DFT results

transition-state theory on r2SCAN+rVV10 run on bare (110) face of molybdenum, reaction [CH3S]* + MoCl5 → Cl* + [CH3S]MoCl4 at a full inhibitor layer of methanethiol (bound by MeSH → CH3S* + ½ H2; 7.8 per nm²), 1.54 nm² cell, gas at 10 Pa (remark: not checked against measurements; each molecule is taken to wait as the bound ion; from a constrained structure, not a true saddle; with estimated vibrations) finished: log10 of the reaction probability per collision (400 °C) = -0.1
transition-state theory with Eckart tunneling on ωB97M-V//ωB97X-D3(BJ) run on the gas-phase protolysis BCl3 + (CH3)2NNH2 → BCl2NHN(CH3)2 + HCl (remark: this method missed its lab check on rates) finished: log10 of the reaction probability per collision (100 °C, high-pressure limit) = -6.9, log10 of the reaction probability per collision (200 °C, high-pressure limit) = -6.7, log10 of the reaction probability per collision (300 °C, high-pressure limit) = -6.5, log10 of the reaction probability per collision (400 °C, high-pressure limit) = -6.3
transition-state theory on HSE06-D3(BJ)//r2SCAN+rVV10 run on OH-terminated amorphous SiO2 (4.1 OH nm⁻²), reaction Ru(PhEt)(Et-chd) → Ru(PhEt)* + Et-chd (with further changes of bonds; Ru(PhEt)(Et-chd) = (1-ethyl-1,4-cyclohexadiene)(ethylbenzene)ruthenium), 1.45 nm² cell, gas at 10 Pa (remark: r2SCAN+rVV10 missed its lab check on sticking probabilities; a higher saddle may lie on the way; a lower path may exist; one patch of a glass that a learned potential made; other bonds change too; the products lie above the transition state; the slab has a lower form) finished: log10 of the reaction probability per collision (250 °C) = -9.5
transition-state theory with Eckart tunneling on ωB97M-V//ωB97X-D3(BJ) run on gas-phase reaction between MoO2Br2 and BCl3 yielding the addition product MoO(BCl2O)Br2Cl (remark: not checked against measurements; may be far slower at low pressure) finished: log10 of the reaction probability per collision (100 °C, high-pressure limit) = -7.6, log10 of the reaction probability per collision (200 °C, high-pressure limit) = -7.3, log10 of the reaction probability per collision (300 °C, high-pressure limit) = -7.0, log10 of the reaction probability per collision (400 °C, high-pressure limit) = -6.9
transition-state theory with Eckart tunneling on ωB97M-V//ωB97X-D3(BJ) run on gas-phase conversion of HfCl4 to Hf(SiCl3)Cl3 via silylation by SiHCl3 with release of HCl (remark: not checked against measurements) finished: log10 of the reaction probability per collision (100 °C, high-pressure limit) = -32.9, log10 of the reaction probability per collision (200 °C, high-pressure limit) = -27.0, log10 of the reaction probability per collision (300 °C, high-pressure limit) = -23.1, log10 of the reaction probability per collision (400 °C, high-pressure limit) = -20.4
transition-state theory with Eckart tunneling on ωB97M-V//ωB97X-D3(BJ) run on gas-phase conversion of SiH3I to Si2H6 via silylation by SiH4 with release of HI (remark: not checked against measurements) finished: log10 of the reaction probability per collision (100 °C, high-pressure limit) = -33.8, log10 of the reaction probability per collision (200 °C, high-pressure limit) = -27.3, log10 of the reaction probability per collision (300 °C, high-pressure limit) = -23.0, log10 of the reaction probability per collision (400 °C, high-pressure limit) = -19.9
transition-state theory on HSE06-D3(BJ)//r2SCAN+rVV10 run on Cu2O(100) with bridging OH at an areal density of 5.6/nm², standing in for copper's native oxide, reaction [C2H5O]* + MoCl5 → Cl* + [C2H5O]MoCl4 at a full inhibitor layer of ethanol (bound by EtOH + OH* → C2H5O* + H2O; 5.6 per nm²), 1.43 nm² cell, gas at 10 Pa (remark: not checked against measurements; from a constrained structure, not a true saddle; its electronic state is in doubt; with estimated vibrations) finished: log10 of the reaction probability per collision (400 °C) = -2.4
transition-state theory with Eckart tunneling on ωB97M-V//ωB97X-D3(BJ) run on the gas-phase ligand exchange SiBr4 + Si2H6 → SiHBr3 + SiH3SiH2Br (remark: not checked against measurements) finished: log10 of the reaction probability per collision (100 °C, high-pressure limit) = -29.3, log10 of the reaction probability per collision (200 °C, high-pressure limit) = -24.2, log10 of the reaction probability per collision (300 °C, high-pressure limit) = -20.8, log10 of the reaction probability per collision (400 °C, high-pressure limit) = -18.4
transition-state theory with Eckart tunneling on ωB97M-V//ωB97X-D3(BJ) run on gas-phase conversion of TiF4 to Ti(SiH3)F3 via silylation by SiH4 with release of HF (remark: not checked against measurements) finished: log10 of the reaction probability per collision (100 °C, high-pressure limit) = -32.7, log10 of the reaction probability per collision (200 °C, high-pressure limit) = -26.4, log10 of the reaction probability per collision (300 °C, high-pressure limit) = -22.3, log10 of the reaction probability per collision (400 °C, high-pressure limit) = -19.3
transition-state theory on optB88-vdW//r2SCAN+rVV10 run on amorphous MoO3 with 4.1 OH per nm² (a model of molybdenum's native oxide), reaction HfCp2Me2 → HfC12H16* (in which its Hf-C bond parts; HfCp2Me2 = bis(cyclopentadienyl)dimethylhafnium), 1.46 nm² cell, gas at 10 Pa (remark: r2SCAN+rVV10 missed its lab check on sticking probabilities; a spin crossing wasn't calculated; an upper limit; no saddle was found; one patch of a glass that a learned potential made) finished: log10 of the reaction probability per collision (250 °C) = 0.0
transition-state theory with Eckart tunneling on ωB97M-V//ωB97X-D3(BJ) run on gas-phase conversion of NiCl2 to Ni(SiH3)Cl via silylation by SiH4 with release of HCl (remark: not checked against measurements) finished: log10 of the reaction probability per collision (100 °C, high-pressure limit) = -18.1, log10 of the reaction probability per collision (200 °C, high-pressure limit) = -14.7, log10 of the reaction probability per collision (300 °C, high-pressure limit) = -12.4, log10 of the reaction probability per collision (400 °C, high-pressure limit) = -10.8
transition-state theory on r2SCAN+rVV10 run on a-Si3N4 surface bearing 4.3 NH2 groups and 4.3 NH groups per nm², reaction [C4H10O3Si]H* + HfCl4 → [C4H10O3Si]HfCl3* + HCl at a full inhibitor layer of butyltrihydroxysilane (bound by Si(nBu)(OH)3 + NH2* → SiC4H11O3* + NH3; 3.4 per nm²), less one molecule per cell,, 1.16 nm² cell, gas at 10 Pa (remark: not checked against measurements; its edge-sharing tetrahedra may be unusually reactive; no saddle was found; one patch of a glass that a learned potential made; the products lie above the transition state; the reference layer relaxed to a lower form; the slab has a lower form; with estimated vibrations) finished: log10 of the reaction probability per collision (250 °C) = 0.0
transition-state theory with Eckart tunneling on ωB97M-V//ωB97X-D3(BJ) run on the gas-phase ligand exchange RuCp2 + AlH3 → RuHCp + AlH2Cp (remark: not checked against measurements; in ωB97M-V at 300 °C it's limited by the products' separation, so only an upper bound; one step's saddle wasn't found in DFT) finished: log10 of the reaction probability per collision (100 °C, high-pressure limit) = -34.8, log10 of the reaction probability per collision (200 °C, high-pressure limit) = -26.7, log10 of the reaction probability per collision (300 °C, high-pressure limit) = -21.4, log10 of the reaction probability per collision (400 °C, high-pressure limit) = -17.7
transition-state theory on r2SCAN+rVV10 run on bare (110) face of tungsten, reaction SiH3(NiPr2) → SiH2(NiPr2)* + H* (SiH3(NiPr2) = (diisopropylamino)silane), 1.13 nm² cell, gas at 10 Pa (remark: this method missed its lab check on sticking probabilities; an upper limit; no saddle was found) finished: log10 of the reaction probability per collision (250 °C) = 0.0
transition-state theory with Eckart tunneling on ωB97M-V//ωB97X-D3(BJ) run on insertion SiH3CH3(g) + SiH2(g) → CH3SiH2SiH3(g) (remark: this method missed its lab check on rates; in ωB97M-V at 300 °C it's limited by collisions, so only an upper bound; overstated, as the saddle lies below the reactants; may be far slower at low pressure) finished: log10 of the reaction probability per collision (100 °C, high-pressure limit) = 0.0, log10 of the reaction probability per collision (200 °C, high-pressure limit) = 0.0, log10 of the reaction probability per collision (300 °C, high-pressure limit) = -0.1, log10 of the reaction probability per collision (400 °C, high-pressure limit) = -0.3
transition-state theory with Eckart tunneling on ωB97M-V//ωB97X-D3(BJ) run on gas-phase protolysis MoCp(CO)2(NO) + HCOOH → Mo(HCOO)(CO)2(NO) + CpH (remark: this method missed its lab check on rates) finished: log10 of the reaction probability per collision (100 °C, high-pressure limit) = -23.9, log10 of the reaction probability per collision (200 °C, high-pressure limit) = -20.2, log10 of the reaction probability per collision (300 °C, high-pressure limit) = -17.7, log10 of the reaction probability per collision (400 °C, high-pressure limit) = -15.9